HSE06 on r2SCAN geometries run on a-InGaZnO4 (low density, 5.53 g/cc), O atom (bonded to 1 In, 1 Ga and 2 Zn; 3.12 Å from the defect) at interstitial H (charge +1; as a hydroxyl; nearest metals Zn at 2.4 Å, In at 2.6 Å, In at 2.7 Å, Ga at 2.9 Å and In at 3.4 Å) (remark: such values missed their lab check; a learned potential made the glass; includes a lasting rearrangement of the glass) finished: ¹⁷O quadrupolar coupling constant C_Q = 4.06 MHz